Simulation summary

single Al atom adsorbed at an A-type, square-microfaceted step of Hf(0001) | transition-state theory on RPBE with PBEsol's prefactor (remark: the same calculation in r2SCAN+rVV10 missed its lab check on barriers; the slab's magnetism may be an artefact) | per-path rate constant for hopping along the foot of the step at 25 °C: 1500 s⁻¹ | per-path rate constant for hopping along the foot of the step at 100 °C: 130000 s⁻¹ | per-path rate constant for hopping along the foot of the step at 250 °C: 2e+07 s⁻¹ | per-path rate constant for hopping along the foot of the step at 400 °C: 3.4e+08 s⁻¹
Hf₀.₅Zr₀.₅O₂ (polar orthorhombic Pca2₁) doped with Tb on 6.25% of the cation sublattice and charge-balanced by vacancies on 1.56% of O sites, zero external stress, one Hf₁₅Zr₁₅Tb₂O₆₃ SQS supercell, one domain, index 1 for the long axis and 3 for the polar axis, pointing along P relative to fluorite | r2SCAN+rVV10 (remark: not checked against measurements) | e33: -1.49 C m⁻² | e31: -1.34 C m⁻² | e32: -1.63 C m⁻² | e15: -0.19 C m⁻² | e24: 0.65 C m⁻²
HfZrO4 (Pc), Sc on Hf's site next to Y on Hf's site, polar orthorhombic phase, Hf and Zr in alternate (001) planes, charge 0, atom: Y with 7 O at 2.16 to 2.35 Å, part of the defect | PBEsol ΔSCF on r2SCAN geometries (remark: such values missed their lab check, which had only other elements) | Y 3d core-level binding energy shift relative to substitutional Y on the Hf site in charge state -1: -0.02 eV
reaction C2H6* → 2 CH3* on Sc/Si-terminated ScSi(010) (axes c < a < b) | RPBE//rev-vdW-DF2 | activation energy (E_a) relative to the adsorbed reactant state: 2.37 eV | transition-state energy referenced to the vapour-phase reactant: 2.44 eV
acetylacetone (enol) adsorbed on GaN(0001), with three Cl for every four top Ga atoms, molecular adsorption, coverage 0.95 nm⁻² | r2SCAN+rVV10 (remark: the slab has an unscreened polarization field) | substrate deformation energy E_def,sub: 0.01 eV | adsorbate deformation energy: 0.00 eV | interaction energy between the deformed adsorbate and the deformed surface: -0.48 eV | nonlocal correlation contribution to the adsorption energy (dispersion): -0.32 eV
hexagonal lanthanum(III) oxide (P3̄m1, No. 164), Hf–O complex (Hf_La–Oᵢ), charge -1, atom: O with 1 Hf at 1.95 Å, 1 O at 2.42 Å and 3 La at 2.52 to 2.53 Å, part of the defect | r2SCAN ΔSCF (remark: such values missed their lab check) | O 1s XPS chemical shift vs. the mean of all oxygen sites in the defect-free crystal: -0.46 eV | O 1s BE shift due to initial-state effects, relative to the pristine bulk value averaged over O sites: -0.70 eV | core-hole screening component of the O 1s XPS chemical shift with respect to the mean over oxygen sites in the defect-free crystal: 0.24 eV
clean (111) surface of rhodium, O atom (in CO; bonded to C; O-C 1.18 Å) of reacted Cr(CO)6 (split into C4CrO4 (on Rh) and 2 × CO (on Rh)), coverage 1.01 × 10¹⁴ cm⁻² | r2SCAN+rVV10 (remark: other products may be lower) | height relative to the topmost heavy atom of the surface before adsorption: 2.6 Å
the reaction Si2H6* → 2 SiH3* on Ni-terminated δ-Ni2Si(100) (axes b < a < c) precovered with 5.7 Cl per nm², 1.05 nm² cell | RPBE//rev-vdW-DF2 (remark: the layer rearranges into a higher form than its reference, and a lower one may exist; it may split as it lands; a lower path, on which other bonds change too, may exist) | activation energy (E_a) relative to the adsorbed reactant state: 1.46 eV